Calculated properties

crystal  symmetry  case  theory  remark  result
TaMoS4  P-6m2  neutral Ta vacancy, 24-atom cell, from the pure elements  LDA  doubtful: it includes the strain energy of another functional's geometry  formation energy 5.7 eV
tetragonal ThCoSi3 (thorium cobalt silicide)  I4mm  (100) face, 12.4-Å-thick slab  r2SCAN+rVV10  -  density of states within about 0.2 eV of the Fermi level 0.370 states/eV per atom